{"compound": "one CO molecule on free-standing nanoporous monolayer h-BN (one six-atom ring removed, 6 rim atoms each terminated by one H)", "system": "permeation TS", "method": "r2SCAN+rVV10", "O-C bond length in the molecule [Å]": 1.142, "pore expansion ⟨Δr_∥⟩ (mean in-plane displacement of the nearest atoms, positive away from the guest) [Å]": 0.14, "largest shift in position of a sheet atom [Å]": 1.46, "membrane deformation energy [eV]": 0.71, "total m_spin [Bohr magnetons]": 0.00}